Ti6O [#163] by r²SCAN → surface energy of the most stable facet and termination 2.05 J/m^2, work function ϕ of the energetically favoured termination of the easiest-to-form crystal face 4.04 eV